Simulation summary

Formula & Case & Method & Remark & Result \\
\hline
aqueous Si–Si bond cleavage in Si(SiH3)(OH)2-SiH3 (a cluster model of silicon) by H2O with the assistance of H3PO4 & 3 further explicit waters, etchant at 1 mol/L, direct path with no adduct & ωB97M-V/SMD//B3LYP-D4 & this method missed its lab check & complexation free energy at 25 °C (reactant complex minus separated reactants) 17.4 kJ/mol; Gibbs energy of activation Δ‡G at 25 °C for step 1 (silicon–oxygen bond formation, silicon–silicon bond cleavage and hydrogen transfer) referenced to the separated reactants 93.5 kJ/mol; relative Gibbs energy ΔG of the intermediate (bond cleaved, incoming group bound to the central atom, 25 °C, separated reactants as zero) 85.1 kJ/mol; G_rel of the 2nd TS (3 H transfers, T = 25 °C, zero at isolated reactants) 92.3 kJ/mol; Gibbs energy ΔG of the post-reactive complex relative to the reactants at infinite separation (25 °C) -98.3 kJ/mol \\
attack of HCl(aq) that breaks the Si–N bond of Si(NH2)3-NHSiH3 (a cluster representing silicon nitride) & 3 further explicit waters, etchant at 1 mol/L, its parts already together, associative path & DLPNO-CCSD(T)/CBS//B3LYP-D4 plus ωB97M-V/SMD solvation & this method missed its lab check & complexation free energy at 25 °C (reactant complex minus separated reactants) -35.3 kJ/mol; relative Gibbs energy of TS1 (Si-Cl formation, 25 °C, separated reactants taken as zero) 32.2 kJ/mol; G_rel of the intermediate (adduct, 25 °C, separated reactants as reference) 23.3 kJ/mol; Gibbs free energy of TS2 (Si–N bond cleavage) relative to the separated reactants at 25 °C 30.2 kJ/mol; Gibbs energy ΔG of the post-reactive complex relative to the reactants at infinite separation (25 °C) -48.2 kJ/mol \\
Si–Si bond cleavage in the silicon cluster model Si(SiH3)F2-SiH3 by HF and acetic acid in aqueous solution & 3 further explicit waters, etchant at 1 mol/L, its parts already together, associative path & ωB97M-V/SMD//B3LYP-D4 & this method missed its lab check & complexation free energy at 25 °C (reactant complex minus separated reactants) 15.8 kJ/mol; free energy of TS1 with respect to the isolated reactants at 25 °C (Si–F formation with 2 H transfers) 21.1 kJ/mol; G(first intermediate, adduct) − G(separated reactants) at 25 °C 7.5 kJ/mol; second-intermediate free energy referenced to the free reactants (bond broken, entering group bonded to the centre, 25 °C) 68.4 kJ/mol; Gibbs energy ΔG of the post-reactive complex relative to the reactants at infinite separation (25 °C) -110.2 kJ/mol \\
aqueous wet-etch step in which water, with help from NH3, breaks the Si-O bond of the low-k OSG model Si(CH3)3-OSiH3 & 3 further explicit waters, etchant at 1 mol/L, direct path with no adduct & PBE0-D3(BJ)/SMD//B3LYP-D4 & this method missed its lab check & complexation free energy at 25 °C (reactant complex minus separated reactants) 25.5 kJ/mol; Gibbs energy of the transition state relative to the separated reactants (Si-O forms, Si-O breaks and H transfer, 25 °C) 96.6 kJ/mol; Gibbs energy ΔG of the post-reactive complex relative to the reactants at infinite separation (25 °C) 25.4 kJ/mol \\
aqueous cleavage of the Si-N bond of Si(OPO(OH)2)(OH)2-NHSiH3 (a cluster model of nitride in phosphoric acid) by HF2⁻ & 3 further explicit waters, etchant at 1 mol/L, associative path & LC-ωPBE-D3(BJ)/SMD//B3LYP-D4 & this method missed its lab check & complexation free energy at 25 °C (reactant complex minus separated reactants) -22.2 kJ/mol; ΔG at 25 °C from the separated reactants to the first transition state (Si–F bond formation with hydrogen transfer) 3.8 kJ/mol; G(first intermediate, adduct) − G(separated reactants) at 25 °C -30.2 kJ/mol; G_rel of the 2nd TS (3 H transfers, T = 25 °C, zero at isolated reactants) -3.4 kJ/mol; relative Gibbs energy of the adduct INT2 (25 °C, separated reactants as zero) -47.2 kJ/mol; ΔG(TS3, Si–N cleavage) vs. separated reactants at 25 °C -25.2 kJ/mol \\
Si–Cl cleavage reaction of SiCl3-Cl with HF2⁻ in water & 3 further explicit waters, etchant at 1 mol/L, associative path & r2SCAN-D4/SMD//B3LYP-D4 & this method missed its lab check & complexation free energy at 25 °C (reactant complex minus separated reactants) 33.6 kJ/mol; relative Gibbs energy of TS1 (Si-F formation, 25 °C, separated reactants taken as zero) 45.3 kJ/mol; G_rel of the intermediate (adduct, 25 °C, separated reactants as reference) -24.5 kJ/mol; Gibbs free energy of TS2 (Si–Cl bond cleavage) relative to the separated reactants at 25 °C -11.0 kJ/mol; Gibbs energy ΔG of the post-reactive complex relative to the reactants at infinite separation (25 °C) -87.2 kJ/mol \\
wet-etch step in which aqueous F⁻ breaks the B-N bond of the SiBN cluster model B(OH)2-NHSiH3 & 3 further explicit waters, etchant at 1 mol/L, associative path & ωB97M-V/SMD//B3LYP-D4 & this method missed its lab check & complexation free energy at 25 °C (reactant complex minus separated reactants) 20.7 kJ/mol; relative Gibbs energy of TS1 (B-F formation, 25 °C, separated reactants taken as zero) 59.2 kJ/mol; G(first intermediate, adduct) − G(separated reactants) at 25 °C 42.4 kJ/mol; relative Gibbs energy of the adduct INT2 (25 °C, separated reactants as zero) 68.8 kJ/mol; free energy of the H-transfer transition state TS3 relative to the isolated reactants at 25 °C 72.5 kJ/mol; Gibbs free energy of the third intermediate (adduct) relative to the separated reactants at 25 °C 66.8 kJ/mol \\
the aqueous oxidation of the Si-Si bond of Si(SiH3)(SnH3)(OH)-SiH3 (a cluster model of SiGeSn) by H2O2 & 3 further explicit waters, etchant at 1 mol/L, one-step oxidation & r2SCAN-D4/SMD//B3LYP-D4 & this method missed its lab check & complexation free energy at 25 °C (reactant complex minus separated reactants) 17.2 kJ/mol; Gibbs energy of the transition state relative to the separated reactants (2 Si-O bonds form, Si-Si breaks, O-O breaks and 4 H transfers, 25 °C) 77.4 kJ/mol; Gibbs energy ΔG of the post-reactive complex relative to the reactants at infinite separation (25 °C) -489.5 kJ/mol \\
aqueous-phase H2O2 oxidation of the Ge-Ge bond in a Ge(SiH3)2(OH)-GeH3 cluster representing SiGe & 3 further explicit waters, etchant at 1 mol/L, one-step oxidation & ωB97M-V/SMD//B3LYP-D4 & this method missed its lab check & complexation free energy at 25 °C (reactant complex minus separated reactants) 20.8 kJ/mol; Gibbs energy ΔG of the post-reactive complex relative to the reactants at infinite separation (25 °C) -346.9 kJ/mol \\
reaction of the silicon oxynitride model cluster Si(NH2)3-OSiH3 with aqueous F⁻ to break the Si–O bond & 3 further explicit waters, etchant at 1 mol/L, associative path & PBE0-D3(BJ)/SMD//B3LYP-D4 & this method missed its lab check & complexation free energy at 25 °C (reactant complex minus separated reactants) 28.6 kJ/mol; relative Gibbs energy of TS1 (Si-F formation, 25 °C, separated reactants taken as zero) 56.0 kJ/mol; G_rel of the intermediate (adduct, 25 °C, separated reactants as reference) 28.1 kJ/mol; Gibbs free energy of TS2 (Si–O bond cleavage) relative to the separated reactants at 25 °C 69.2 kJ/mol; Gibbs energy ΔG of the post-reactive complex relative to the reactants at infinite separation (25 °C) 8.5 kJ/mol \\
breaking of the Al-O bond in a cluster model of Al2O3, AlF2(H2O)-OAl(OH)2(H2O), on reaction with HF in the aqueous phase & 3 further explicit waters, etchant at 1 mol/L, a path on which the metal first binds the new group & ωB97M-V/SMD//B3LYP-D4 & this method missed its lab check; includes the metal's uptake of water; the metal may hold too few waters; forms with a further bridge, which can be much lower, were left out & complexation free energy at 25 °C (reactant complex minus separated reactants) -17.5 kJ/mol; ΔG at 25 °C from the separated reactants to the first transition state (Al–F bond formation with hydrogen transfer) -3.6 kJ/mol; free energy at 25 °C of the intermediate with the bond unbroken and a new non-aqua ligand on the metal centre, relative to the isolated reactants -38.6 kJ/mol; Gibbs free energy of TS2 (Al–O bond cleavage) relative to the separated reactants at 25 °C -12.0 kJ/mol; Gibbs energy ΔG of the post-reactive complex relative to the reactants at infinite separation (25 °C) -34.0 kJ/mol \\
reaction of the H2PO4⁻ anion with Si(OH)F2–OSiH3 (model compound for SiO2) that cleaves the Si–O linkage in water & 3 further explicit waters, etchant at 1 mol/L, associative path & r2SCAN-D4/SMD//B3LYP-D4 & this method missed its lab check & complexation free energy at 25 °C (reactant complex minus separated reactants) -4.3 kJ/mol; relative Gibbs energy of TS1 (Si-O formation, 25 °C, separated reactants taken as zero) 4.2 kJ/mol; G_rel of the intermediate (adduct, 25 °C, separated reactants as reference) -2.7 kJ/mol; relative Gibbs energy of TS2 (Si-O cleavage and H transfer, 25 °C, separated reactants = 0) 26.8 kJ/mol; Gibbs energy ΔG of the post-reactive complex relative to the reactants at infinite separation (25 °C) 3.0 kJ/mol \\
aqueous-phase B–F bond scission of [B(OH)F2-F]⁻ by OH⁻ & 3 further explicit waters, etchant at 1 mol/L, dissociative path & ωB97M-V/C-PCM//B3LYP-D4 & this method missed its lab check; continuum solvation is poor at so high a charge & complexation free energy at 25 °C (reactant complex minus separated reactants) 29.5 kJ/mol; Gibbs energy of the first transition state relative to the separated reactants (B-F breaks, 25 °C) 84.7 kJ/mol; G_INT − ΣG(isolated reactants) at 25 °C for the bond-broken intermediate with the vacated site unoccupied 64.2 kJ/mol; ΔG_TS2 relative to the free reactants (B-O bond forming, T = 25 °C) 88.0 kJ/mol; Gibbs energy ΔG of the post-reactive complex relative to the reactants at infinite separation (25 °C) -1.6 kJ/mol \\
breaking of the Si-O bond in a cluster model of SiO2, Si(OH)3-OSiH3, on reaction with H3PO4 in the aqueous phase & 3 further explicit waters, etchant at 1 mol/L, associative path & LC-ωPBE-D3(BJ)/SMD//B3LYP-D4 & this method missed its lab check & complexation free energy at 25 °C (reactant complex minus separated reactants) 27.0 kJ/mol; relative Gibbs energy of TS1 (Si-O formation, 25 °C, separated reactants taken as zero) 50.6 kJ/mol; G(first intermediate, adduct) − G(separated reactants) at 25 °C 44.6 kJ/mol; relative Gibbs energy of the adduct INT2 (25 °C, separated reactants as zero) 68.3 kJ/mol; Gibbs energy ΔG of the post-reactive complex relative to the reactants at infinite separation (25 °C) 31.6 kJ/mol \\
the aqueous cleavage of the Si-Si bond of Si(OH)F-Si on an edge of a ten-atom cage cut from silicon and capped with H, as on a (100) face (a cluster model of silicon) by HF & 3 further explicit waters, etchant at 1 mol/L, associative path & LC-ωPBE-D3(BJ)/SMD//B3LYP-D4 & this method missed its lab check & complexation free energy at 25 °C (reactant complex minus separated reactants) 14.9 kJ/mol; free energy of TS1 with respect to the isolated reactants at 25 °C (Si–F formation with 2 H transfers) 40.1 kJ/mol; G(first intermediate, adduct) − G(separated reactants) at 25 °C 26.6 kJ/mol; G(TS2) − G(separated reactants) for the Si–Si bond-breaking step at 25 °C 72.6 kJ/mol; second-intermediate free energy referenced to the free reactants (bond broken, entering group bonded to the centre, 25 °C) 64.7 kJ/mol; Gibbs energy ΔG of the post-reactive complex relative to the reactants at infinite separation (25 °C) -68.0 kJ/mol \\
cleavage of the Si-N bond in Si(NH2)F2-N(SiH3)2 (a Si3N4 model cluster) by aqueous F⁻ & 3 further explicit waters, etchant at 1 mol/L, associative path & ωB97M-V/C-PCM//B3LYP-D4 & this method missed its lab check & complexation free energy at 25 °C (reactant complex minus separated reactants) 33.7 kJ/mol; relative Gibbs energy of TS1 (Si-F formation, 25 °C, separated reactants taken as zero) 44.9 kJ/mol; G(first intermediate, adduct) − G(separated reactants) at 25 °C -16.1 kJ/mol; relative Gibbs energy of TS2 at 25 °C (forming Si–O bond, 2 H transfers, separated reactants = 0) 38.5 kJ/mol; relative Gibbs energy of the adduct INT2 (25 °C, separated reactants as zero) -42.2 kJ/mol; Gibbs free energy of the third intermediate (adduct) relative to the separated reactants at 25 °C 24.2 kJ/mol \\
aqueous oxidation of the Si-B bond of SiH2(OH)-BH3⁻ (a cluster model of boron-doped silicon) by H2O2 & 3 further explicit waters, etchant at 1 mol/L, one-step oxidation & r2SCAN-D4/SMD//B3LYP-D4 & this method missed its lab check & complexation free energy at 25 °C (reactant complex minus separated reactants) 14.7 kJ/mol; Gibbs energy of the transition state relative to the separated reactants (Si-O forms, B-O forms, Si-B breaks, O-O breaks and H transfer, 25 °C) 76.3 kJ/mol; Gibbs energy ΔG of the post-reactive complex relative to the reactants at infinite separation (25 °C) -463.9 kJ/mol \\
Si-Ge bond-breaking step in wet etching of SiGe (modeled by the Si(SiH3)2(OH)-GeH3 cluster) by liquid water & 3 further explicit waters, in pure water, direct path with no adduct & PBE0-D3(BJ)/SMD//B3LYP-D4 & this method missed its lab check & complexation free energy at 25 °C (reactant complex minus separated reactants) 5.5 kJ/mol; relative Gibbs energy ΔG of the intermediate (bond cleaved, incoming group bound to the central atom, 25 °C, separated reactants as zero) 73.4 kJ/mol; Gibbs energy ΔG of the post-reactive complex relative to the reactants at infinite separation (25 °C) -44.9 kJ/mol \\
hydrolysis of the Si–Si bond in the SiGeSn cluster model Si(SiH3)(SnH3)(OH)-SiH3 in aqueous solution & 3 further explicit waters, in pure water, direct path with no adduct & ωB97M-V/SMD//B3LYP-D4 & this method missed its lab check & complexation free energy at 25 °C (reactant complex minus separated reactants) 13.9 kJ/mol; Gibbs energy of activation Δ‡G at 25 °C for step 1 (silicon–oxygen bond formation, silicon–silicon bond cleavage and hydrogen transfer) referenced to the separated reactants 115.9 kJ/mol; relative Gibbs energy ΔG of the intermediate (bond cleaved, incoming group bound to the central atom, 25 °C, separated reactants as zero) 97.1 kJ/mol; G_rel of the 2nd TS (2 H transfers, T = 25 °C, zero at isolated reactants) 112.5 kJ/mol; Gibbs energy ΔG of the post-reactive complex relative to the reactants at infinite separation (25 °C) -75.0 kJ/mol \\
aqueous cleavage of the Si-N bond of SiH-NH at a corner of the cage Si4(NH)6, whose other corners bear H (a cluster model of silicon nitride) by acid hydrolysis with H3O⁺ & 3 further explicit waters, etchant at 1 mol/L, associative path & ωB97M-V/SMD//B3LYP-D4 & this method missed its lab check & complexation free energy at 25 °C (reactant complex minus separated reactants) -8.1 kJ/mol; G(first intermediate, adduct) − G(separated reactants) at 25 °C -22.4 kJ/mol; relative Gibbs energy of TS2 (Si-N cleavage and H transfer, 25 °C, separated reactants = 0) -24.3 kJ/mol; Gibbs energy ΔG of the post-reactive complex relative to the reactants at infinite separation (25 °C) -116.3 kJ/mol \\
wet-etch step in which aqueous F⁻ breaks the Ge-O bond of the SiGe cluster model GeH2(SiH3)-OH & 3 further explicit waters, etchant at 1 mol/L, associative path & PBE0-D3(BJ)/SMD//B3LYP-D4 & this method missed its lab check & complexation free energy at 25 °C (reactant complex minus separated reactants) 24.8 kJ/mol; G(first intermediate, adduct) − G(separated reactants) at 25 °C 48.0 kJ/mol; Gibbs energy ΔG of transition state 2 (transfer of hydrogen) relative to the infinitely separated reactants at 25 °C 67.3 kJ/mol; relative Gibbs energy of the adduct INT2 (25 °C, separated reactants as zero) 66.3 kJ/mol; Gibbs energy ΔG of the post-reactive complex relative to the reactants at infinite separation (25 °C) 48.5 kJ/mol \\
the aqueous oxidation of the Ge-H bond of Ge(GeH3)F2-H (a cluster model of germanium) by HO2⁻ & 3 further explicit waters, etchant at 1 mol/L, multistep oxidation & LC-ωPBE-D3(BJ)/SMD//B3LYP-D4 & this method missed its lab check & complexation free energy at 25 °C (reactant complex minus separated reactants) 22.6 kJ/mol; G_rel of the intermediate (adduct, 25 °C, separated reactants as reference) -24.1 kJ/mol; second transition-state free energy at 25 °C for oxygen–hydrogen bond formation with hydrogen transfer and cleavage of the Ge–H and O–O bonds, referenced to infinitely separated reactants 110.7 kJ/mol; Gibbs energy ΔG of the post-reactive complex relative to the reactants at infinite separation (25 °C) -426.9 kJ/mol \\
aqueous cleavage of the Si-O bond of Si(OH)2-O in the ring Si(OH)2O(Si(OH)2O)2 (a cluster model of strained SiO2) by OH⁻ & 3 further explicit waters, etchant at 1 mol/L, associative path & LC-ωPBE-D3(BJ)/SMD//B3LYP-D4 & this method missed its lab check & complexation free energy at 25 °C (reactant complex minus separated reactants) -31.5 kJ/mol; free energy of TS1 with respect to the isolated reactants at 25 °C (Si–O formation with 2 H transfers) 22.3 kJ/mol; G_rel of the intermediate (adduct, 25 °C, separated reactants as reference) -9.9 kJ/mol; Gibbs free energy of TS2 (Si–O bond cleavage) relative to the separated reactants at 25 °C 19.4 kJ/mol; Gibbs energy ΔG of the post-reactive complex relative to the reactants at infinite separation (25 °C) -20.6 kJ/mol \\
the aqueous cleavage of the Si-O bond of Si(NH2)3-OSiH3 (a cluster model of silicon oxynitride) by acid hydrolysis with H3O⁺ & 3 further explicit waters, etchant at 1 mol/L, associative path & ωB97M-V/C-PCM//B3LYP-D4 & this method missed its lab check & complexation free energy at 25 °C (reactant complex minus separated reactants) -25.5 kJ/mol; relative Gibbs energy of TS1 (Si-O formation, 25 °C, separated reactants taken as zero) -4.0 kJ/mol; G(first intermediate, adduct) − G(separated reactants) at 25 °C -27.9 kJ/mol; G_rel of the 2nd TS (3 H transfers, T = 25 °C, zero at isolated reactants) 2.6 kJ/mol; relative Gibbs energy of the adduct INT2 (25 °C, separated reactants as zero) -83.4 kJ/mol; free-energy change from the separated reactants to the third transition state at 25 °C (formation of the Si-O bond and transfer of 2 H) -8.7 kJ/mol \\
acid hydrolysis of the Si–C bond in the low-k organosilicate cluster model SiF3-CH3 by aqueous H3O⁺ & 3 further explicit waters, etchant at 1 mol/L, associative path & ωB97M-V/SMD//B3LYP-D4 & this method missed its lab check; probably too high, as the hydronium must stay beside the bond & complexation free energy at 25 °C (reactant complex minus separated reactants) 38.6 kJ/mol; ΔG at 25 °C from the separated reactants to the first transition state (Si–O bond formation with hydrogen transfer) 104.0 kJ/mol; G(first intermediate, adduct) − G(separated reactants) at 25 °C 81.7 kJ/mol; Gibbs free energy of TS2 (Si–O bond formation with H transfer) relative to the separated reactants at 25 °C 123.4 kJ/mol; relative Gibbs energy of the adduct INT2 (25 °C, separated reactants as zero) 97.1 kJ/mol; Gibbs free energy of the third intermediate (adduct) relative to the separated reactants at 25 °C 62.9 kJ/mol \\
Ge-H scission by F⁻(aq) (SiGe model cluster: GeH(SiH3)F-H) & 3 further explicit waters, etchant at 1 mol/L, associative path & ωB97M-V/SMD//B3LYP-D4 & this method missed its lab check & complexation free energy at 25 °C (reactant complex minus separated reactants) 34.3 kJ/mol; free energy of TS1 with respect to the isolated reactants at 25 °C (Ge–O formation with 2 H transfers) 64.5 kJ/mol; G_rel of the intermediate (adduct, 25 °C, separated reactants as reference) 36.8 kJ/mol; Gibbs energy of the second transition state relative to the separated reactants (Ge-F forms, Ge-H breaks and 2 H transfers, 25 °C) 146.0 kJ/mol; Gibbs energy ΔG of the post-reactive complex relative to the reactants at infinite separation (25 °C) -5.6 kJ/mol \\
the aqueous oxidation of the Si-Si bond of SiH2(SiH3)-SiH3 (a cluster model of silicon) by HO2⁻ & 3 further explicit waters, etchant at 1 mol/L, multistep oxidation & LC-ωPBE-D3(BJ)/SMD//B3LYP-D4 & this method missed its lab check & complexation free energy at 25 °C (reactant complex minus separated reactants) 29.6 kJ/mol; relative Gibbs energy of TS1 (Si-O formation, 25 °C, separated reactants taken as zero) 33.0 kJ/mol; G(intermediate) − G(separated reactants) with the bond still intact at 25 °C 26.0 kJ/mol; ΔG‡ of TS2 measured from the separated reactants at 25 °C (Si–O formation with Si–Si and O–O scission) 72.5 kJ/mol; Gibbs energy ΔG of the post-reactive complex relative to the reactants at infinite separation (25 °C) -482.7 kJ/mol \\
the aqueous cleavage of the Si-O bond of Si(OH)2-O in the ring Si(OH)2O(Si(OH)2O)3 (a cluster model of SiO2) by HF2⁻ & 3 further explicit waters, etchant at 1 mol/L, associative path & PBE0-D3(BJ)/SMD//B3LYP-D4 & this method missed its lab check & complexation free energy at 25 °C (reactant complex minus separated reactants) -28.9 kJ/mol; ΔG at 25 °C from the separated reactants to the first transition state (Si–F bond formation with hydrogen transfer) 25.9 kJ/mol; G(first intermediate, adduct) − G(separated reactants) at 25 °C 0.0 kJ/mol; Gibbs energy ΔG of transition state 2 (transfer of hydrogen) relative to the infinitely separated reactants at 25 °C 14.4 kJ/mol; relative Gibbs energy of the adduct INT2 (25 °C, separated reactants as zero) 10.1 kJ/mol; Gibbs free energy of the third intermediate (adduct) relative to the separated reactants at 25 °C 15.1 kJ/mol \\
the aqueous cleavage of the Ge-Si bond of GeH2(SiH3)-SiH3 (a cluster model of SiGe) by HF2⁻ & 3 further explicit waters, etchant at 1 mol/L, direct path with no adduct & PBE0-D3(BJ)/SMD//B3LYP-D4 & this method missed its lab check & complexation free energy at 25 °C (reactant complex minus separated reactants) 29.3 kJ/mol; free-energy barrier from the separated reactants for Ge–F bond formation and Ge–Si bond cleavage with hydrogen transfer at 25 °C 165.5 kJ/mol; Gibbs energy ΔG of the post-reactive complex relative to the reactants at infinite separation (25 °C) 50.9 kJ/mol \\
aqueous cleavage of the Si-Si bond of SiH-Si across the dimer of a nine-atom cage cut from Si(100) and capped with H (a cluster model of silicon) by F⁻ & 3 further explicit waters, etchant at 1 mol/L, associative path & r2SCAN-D4/SMD//B3LYP-D4 & this method missed its lab check & complexation free energy at 25 °C (reactant complex minus separated reactants) 30.7 kJ/mol; relative Gibbs energy of TS1 (Si-F formation, 25 °C, separated reactants taken as zero) 71.6 kJ/mol; G(first intermediate, adduct) − G(separated reactants) at 25 °C 52.5 kJ/mol; second-intermediate free energy referenced to the free reactants (bond broken, entering group bonded to the centre, 25 °C) 61.5 kJ/mol; G(Int3) − G(separated reactants) at 25 °C (Int3: bond cleaved, new group on the centre) 74.5 kJ/mol; Gibbs free energy of the fourth transition state (H transfer) relative to the separated reactants at 25 °C 77.1 kJ/mol \\
wet-etch step in which aqueous HF2⁻ breaks the Ge-O bond of the SiGe oxide model Ge(OH)2F-OSiH3 & 3 further explicit waters, etchant at 1 mol/L, associative path & r2SCAN-D4/SMD//B3LYP-D4 & this method missed its lab check & complexation free energy at 25 °C (reactant complex minus separated reactants) -0.4 kJ/mol; relative Gibbs energy of TS1 (Ge-F formation, 25 °C, separated reactants taken as zero) 6.1 kJ/mol; G(first intermediate, adduct) − G(separated reactants) at 25 °C -28.5 kJ/mol; Gibbs free energy of TS2 (Ge–F bond formation with H transfer) relative to the separated reactants at 25 °C -1.1 kJ/mol; relative Gibbs energy of the adduct INT2 (25 °C, separated reactants as zero) -18.4 kJ/mol; Gibbs free energy of the third intermediate (adduct) relative to the separated reactants at 25 °C -22.9 kJ/mol \\
the aqueous cleavage of the Si-O bond of SiF3-OSi(OH)3 (a cluster model of SiO2) by F⁻ & 3 further explicit waters, etchant at 1 mol/L, associative path & r2SCAN-D4/SMD//B3LYP-D4 & this method missed its lab check & complexation free energy at 25 °C (reactant complex minus separated reactants) 4.4 kJ/mol; G(first intermediate, adduct) − G(separated reactants) at 25 °C -45.5 kJ/mol; ΔG_TS2 relative to the free reactants (Si-O bond forming, T = 25 °C) -17.1 kJ/mol; relative Gibbs energy of the adduct INT2 (25 °C, separated reactants as zero) -35.2 kJ/mol; TS3 Gibbs energy vs. free reactants (3 H transfers, 25 °C) -13.9 kJ/mol; Gibbs free energy of the third intermediate (adduct) relative to the separated reactants at 25 °C -17.2 kJ/mol \\